(010)-oriented Pd3Ge surface (Pnma), 3.9 Å thick film / r2SCAN meta-GGA / density of states within about 0.2 eV of the Fermi level: 0.502 states/eV per atom
Y3Co (Pnma), (001) surface, 12.3 Å film / r2SCAN+rVV10 / density of states within about 0.2 eV of the Fermi level: 1.248 states/eV per atom
Nb5S4 (I4/m) / r2SCAN+SOC / density of states within about 0.2 eV of the Fermi level: 0.502 states/eV per atom
Hf5Ru4Ni (P4/mmm) / r2SCAN+rVV10 / density of states within about 0.2 eV of the Fermi level: 0.566 states/eV per atom
SrMg2Pt (Cmcm) / v2-sregTM / density of states within about 0.2 eV of the Fermi level: 0.563 states/eV per atom
CoNi2Ga3 (P4/mmm), (110) surface, 8.0 Å film / HSEsol / density of states within about 0.2 eV of the Fermi level: 0.267 states/eV per atom
CaPd4In2, (100) slab, ca. 12 Å thick, in the ordered crystal's own setting, outermost Ca sites occupied by Ba / HSEsol / density of states within about 0.2 eV of the Fermi level: 0.288 states/eV per atom
(100)-oriented Ag5Cu3 surface (C2/m), 13.5 Å thick film / r2SCAN meta-GGA / density of states within about 0.2 eV of the Fermi level: 0.306 states/eV per atom
(001)-oriented B20 PdGa surface, 7.3 Å thick film / GGA-PBEsol / density of states within about 0.2 eV of the Fermi level: 0.352 states/eV per atom
(100)-oriented FeCuAl surface (P4/nmm), 5.8 Å thick film / SCAN+rVV10 / density of states within about 0.2 eV of the Fermi level: 0.398 states/eV per atom / spin polarisation near the Fermi level: -21.22 % / largest spin moment on one atom: 2.988 μB
MgCu2In (Fm-3m) / DFT-LDA / density of states within about 0.2 eV of the Fermi level: 0.203 states/eV per atom / mean Fermi velocity: 13.52 10⁵ m/s
NpS (Fm-3m), (001) surface, 8.1 Å film / r2SCAN meta-GGA / density of states within about 0.2 eV of the Fermi level: 0.800 states/eV per atom / spin polarisation near the Fermi level: 52.85 % / largest spin moment on one atom: 3.684 μB